First-principles data

Q: What does r²SCAN + Boltzmann transport (3- and 4-phonon and isotope scattering) give for wurtzite GaN in P63mc (300 K, relaxation-time approximation)?
A: The MFP below which phonons contribute 10% of the lattice thermal conductivity is 73 nm, the MFP below which phonons contribute 50% of the lattice thermal conductivity is 360 nm and the MFP below which phonons contribute 90% of the lattice thermal conductivity is 5000 nm.

Q: What does HSE06 (partly with r²SCAN force constants) + Boltzmann transport (3- and 4-phonon and isotope scattering) give for ZnTe in #216 (T = 300 K, BTE-RTA)?
A: The MFP below which phonons contribute 10% of the lattice thermal conductivity is 21 nm, the MFP below which phonons contribute 50% of the lattice thermal conductivity is 420 nm and the MFP below which phonons contribute 90% of the lattice thermal conductivity is 2300 nm.

Task: estimate the r²SCAN + Boltzmann transport (3- and 4-phonon and isotope scattering) result for rock-salt MgO (T = 300 K, BTE-RTA).
Answer: MFP below which phonons contribute 10% of the lattice thermal conductivity 6.6 nm, MFP below which phonons contribute 50% of the lattice thermal conductivity 39 nm and MFP below which phonons contribute 90% of the lattice thermal conductivity 1800 nm

Q: What does HSE06 (partly with r²SCAN force constants) + Boltzmann transport (3- and 4-phonon and isotope scattering) give for 4H-SiC in #186 (4H stacking, RTA solution of the Boltzmann equation at 300 K)?
A: The MFP below which phonons contribute 10% of the lattice thermal conductivity is 82 nm, the MFP below which phonons contribute 50% of the lattice thermal conductivity is 960 nm and the MFP below which phonons contribute 90% of the lattice thermal conductivity is 9500 nm.

Task: estimate the PBEsol (partly with r²SCAN force constants) + Boltzmann transport (3- and 4-phonon and isotope scattering) result for zinc-blende ZnSe in #216 (T = 300 K, BTE-RTA).
Answer: MFP below which phonons contribute 10% of the lattice thermal conductivity 13 nm, MFP below which phonons contribute 50% of the lattice thermal conductivity 180 nm and MFP below which phonons contribute 90% of the lattice thermal conductivity 1500 nm

Q: What does HSE06 (partly with r²SCAN force constants) + Boltzmann transport (3- and 4-phonon and isotope scattering) give for monoclinic ZrO2 in P21/c (300 K, relaxation-time approximation) (remark: the host's anharmonic force constants fit less well than usual)?
A: The MFP below which phonons contribute 10% of the lattice thermal conductivity is 2.7 nm, the MFP below which phonons contribute 50% of the lattice thermal conductivity is 30 nm and the MFP below which phonons contribute 90% of the lattice thermal conductivity is 290 nm.

Q: What does HSE06 (partly with r²SCAN force constants) + Boltzmann transport (3- and 4-phonon and isotope scattering) give for monoclinic HfO2 in P21/c (300 K, relaxation-time approximation) (remark: the host's anharmonic force constants fit less well than usual)?
A: The MFP below which phonons contribute 10% of the lattice thermal conductivity is 3.1 nm, the MFP below which phonons contribute 50% of the lattice thermal conductivity is 40 nm and the MFP below which phonons contribute 90% of the lattice thermal conductivity is 400 nm.

Q: What does HSE06 (partly with r²SCAN force constants) + Boltzmann transport (3- and 4-phonon and isotope scattering) give for diamond cubic Si (T = 300 K, BTE-RTA)?
A: The MFP below which phonons contribute 10% of the lattice thermal conductivity is 49 nm, the MFP below which phonons contribute 50% of the lattice thermal conductivity is 520 nm and the MFP below which phonons contribute 90% of the lattice thermal conductivity is 15000 nm.

Q: What does HSE06 (partly with r²SCAN force constants) + Boltzmann transport (3- and 4-phonon and isotope scattering) give for cubic BAs in #216 (T = 300 K, BTE-RTA)?
A: The MFP below which phonons contribute 10% of the lattice thermal conductivity is 510 nm, the MFP below which phonons contribute 50% of the lattice thermal conductivity is 980 nm and the MFP below which phonons contribute 90% of the lattice thermal conductivity is 1700 nm.

Task: estimate the PBEsol (partly with r²SCAN force constants) + Boltzmann transport (3- and 4-phonon and isotope scattering) result for corundum (Al2O3) (T = 300 K, BTE-RTA).
Answer: MFP below which phonons contribute 10% of the lattice thermal conductivity 6.1 nm, MFP below which phonons contribute 50% of the lattice thermal conductivity 51 nm and MFP below which phonons contribute 90% of the lattice thermal conductivity 640 nm